When GaZn3Rh4 (space group I4/mmm) is calculated with DFT (r2SCAN), the stiffness coefficient c11 is 337 GPa, the stiffness coefficient c12 is 112 GPa, the stiffness coefficient c13 is 156 GPa, the stiffness coefficient c33 is 290 GPa, the stiffness coefficient c44 is 112 GPa and the stiffness coefficient c66 is 67.6 GPa. We ran DFT (r2SCAN) on Pd2As2O7 (space group C2/c) and found that its stiffness coefficient c44 is 50.7 GPa, its stiffness coefficient c55 is 36.5 GPa, its stiffness coefficient c66 is 38.6 GPa, its stiffness coefficient c15 is -14.2 GPa, its stiffness coefficient c25 is 12.8 GPa and its stiffness coefficient c35 is 13.5 GPa. When Sn5Co3Ge (space group C2/m) is calculated with DFT (r2SCAN), the stiffness coefficient c44 is 41.1 GPa, the stiffness coefficient c55 is 57.0 GPa, the stiffness coefficient c66 is 33.1 GPa, the stiffness coefficient c15 is -26.0 GPa, the stiffness coefficient c25 is 27.9 GPa and the stiffness coefficient c35 is -23.0 GPa. We ran DFT (r2SCAN) on CaAg2RuF8 (space group P2/m) and found that its stiffness coefficient c46 is 0.1 GPa. When IrBi2SrO6 (space group P2_1/c) is calculated with DFT (r2SCAN), the stiffness coefficient c46 is 1.5 GPa. We ran r2SCAN+rVV10 on C6H12CuN2O8 (space group Fdd2) and found that its stiffness coefficient c11 is 32.1 GPa, its stiffness coefficient c12 is 18.8 GPa, its stiffness coefficient c13 is 17.8 GPa, its stiffness coefficient c22 is 50.7 GPa, its stiffness coefficient c23 is 15.1 GPa and its stiffness coefficient c33 is 79.7 GPa. When Al3Pt2Mg2 (space group C2/m) is calculated with DFT (r2SCAN), the stiffness coefficient c44 is 89.0 GPa, the stiffness coefficient c55 is 57.2 GPa, the stiffness coefficient c66 is 48.2 GPa, the stiffness coefficient c15 is 1.1 GPa, the stiffness coefficient c25 is -1.1 GPa and the stiffness coefficient c35 is 47.5 GPa. When BaLa2ScO5 (space group Immm) is calculated with DFT (r2SCAN), the stiffness coefficient c11 is 221 GPa, the stiffness coefficient c12 is 49.1 GPa, the stiffness coefficient c13 is 97.2 GPa, the stiffness coefficient c22 is 185 GPa, the stiffness coefficient c23 is 93.5 GPa and the stiffness coefficient c33 is 244 GPa. When SnCuTb3S7 (space group P6_3) is calculated with DFT (r2SCAN), the stiffness coefficient c11 is 117 GPa, the stiffness coefficient c12 is 41.2 GPa, the stiffness coefficient c13 is 49.6 GPa, the stiffness coefficient c33 is 77.0 GPa and the stiffness coefficient c44 is 32.4 GPa. We ran DFT (r2SCAN) on AuAgIrLa2 (space group P4/nmm) and found that its stiffness coefficient c11 is 98.4 GPa, its stiffness coefficient c12 is 63.9 GPa, its stiffness coefficient c13 is 55.5 GPa, its stiffness coefficient c33 is 111 GPa, its stiffness coefficient c44 is 26.0 GPa and its stiffness coefficient c66 is 30.9 GPa. We ran DFT (r2SCAN) on GaNd3O6 (space group Cmc2_1) and found that its stiffness coefficient c44 is 53.6 GPa, its stiffness coefficient c55 is 45.4 GPa and its stiffness coefficient c66 is 43.9 GPa. When In4Co2La3 (space group P-6) is calculated with DFT (r2SCAN), the stiffness coefficient c11 is 97.3 GPa, the stiffness coefficient c12 is 37.5 GPa, the stiffness coefficient c13 is 53.1 GPa, the stiffness coefficient c33 is 74.8 GPa and the stiffness coefficient c44 is 51.3 GPa. We ran DFT (r2SCAN) on FeV2 (space group P-3m1) and found that its stiffness coefficient c11 is 222 GPa, its stiffness coefficient c12 is 63.2 GPa, its stiffness coefficient c13 is 65.5 GPa, its stiffness coefficient c33 is 215 GPa, its stiffness coefficient c44 is 83.5 GPa and its stiffness coefficient c14 is 9.0 GPa. When HfP2 (space group Pnma) is calculated with DFT (r2SCAN), the stiffness coefficient c44 is 71.2 GPa, the stiffness coefficient c55 is 101 GPa and the stiffness coefficient c66 is 116 GPa. When GaNi4Ti (space group C2/m) is calculated with DFT (r2SCAN), the stiffness coefficient c46 is -6.8 GPa. When U4Tc7Si6 (space group Im-3m) is calculated with DFT (r2SCAN), the stiffness coefficient c11 is 321 GPa, the stiffness coefficient c12 is 114 GPa and the stiffness coefficient c44 is 102 GPa. We ran r2SCAN+U on Mn3MgO7 (space group R-3) and found that its stiffness coefficient c15 is -0.1 GPa. When C6H4HgN4S2 (space group C2/c) is calculated with r2SCAN+rVV10, the stiffness coefficient c11 is 29.0 GPa, the stiffness coefficient c12 is 13.1 GPa, the stiffness coefficient c13 is 6.8 GPa, the stiffness coefficient c22 is 28.3 GPa, the stiffness coefficient c23 is 5.1 GPa and the stiffness coefficient c33 is 32.9 GPa. When Ti2VTe4 (space group Cm) is calculated with DFT (r2SCAN), the stiffness coefficient c46 is 6.3 GPa. When Al2ZnPt3 (space group P4/mmm) is calculated with DFT (r2SCAN), the stiffness coefficient c11 is 271 GPa, the stiffness coefficient c12 is 154 GPa, the stiffness coefficient c13 is 177 GPa, the stiffness coefficient c33 is 238 GPa, the stiffness coefficient c44 is 75.9 GPa and the stiffness coefficient c66 is 64.8 GPa. When Pt5MnGe (space group P4/mmm) is calculated with DFT (r2SCAN), the stiffness coefficient c11 is 299 GPa, the stiffness coefficient c12 is 187 GPa, the stiffness coefficient c13 is 165 GPa, the stiffness coefficient c33 is 272 GPa, the stiffness coefficient c44 is 85.3 GPa and the stiffness coefficient c66 is 117 GPa. When SnRb4O4 (space group P-1) is calculated with DFT (r2SCAN), the stiffness coefficient c24 is 3.5 GPa, the stiffness coefficient c25 is 5.0 GPa, the stiffness coefficient c26 is 1.8 GPa, the stiffness coefficient c34 is -4.2 GPa, the stiffness coefficient c35 is 0.4 GPa and the stiffness coefficient c36 is 2.3 GPa. We ran DFT (r2SCAN) on Sr2GeF8 (space group C2/m) (remark: elastically unstable) and found that its stiffness coefficient c11 is 133 GPa, its stiffness coefficient c12 is 14.9 GPa, its stiffness coefficient c13 is 58.7 GPa, its stiffness coefficient c22 is 115 GPa, its stiffness coefficient c23 is 25.2 GPa and its stiffness coefficient c33 is 129 GPa. When RhNi8Co2 (space group C2/m) is calculated with DFT (r2SCAN), the stiffness coefficient c46 is -5.7 GPa.